DFT results

Formula & Symmetry & Case & Functional & Calculated widest DOS gap near the Fermi level EF [eV] & Calculated gap between the highest occupied and lowest unoccupied levels [eV] \\
\hline
tetragonal Ga₂S₂Te & I4₁md & I at the Te position (I_{Te}), 1 in 6 & BEEF-vdW & 1.678 & 0.000 \\